Simulation summary

Calculations on an O atom (bonded to 2 In and 1 Ga; 2.93 Å from the defect) at interstitial H (charge -1; as H on metal; nearest metals Zn at 1.7 Å, In at 1.9 Å, In at 3.4 Å, Zn at 3.5 Å and Ga at 3.5 Å) in low-density non-crystalline InGaZnO4 (mass density 4.75 g/cm³) with HSE06 on r2SCAN geometries (remark: such values missed their lab check; a learned potential made the glass; usually not the lowest form at this charge; includes a lasting rearrangement of the glass) yield a C_Q(¹⁷O) of 5.62 MHz.